{"compound": "La2AlGaO6", "space_group": "R-3", "method": "rSCAN", "remark": "doubtful: it includes the strain energy of another functional's geometry", "energy of mixing from LaGaO3 and LaAlO3 in the R-3c structure [meV/atom]": 3.959}